rhombohedral WScN3 [R3c] by an optimally tuned hybrid (PBE-based) => tuned short-range exact-exchange mixing parameter 12.9 %, spread Ω of the Wannier function used in the optimal tuning 1.98 Å²
orthorhombic Au2BaGeSe4 [I222] by an optimally tuned hybrid (PBE-based) => tuned short-range exact-exchange mixing parameter 30.4 %, spread Ω of the Wannier function used in the optimal tuning 2.55 Å²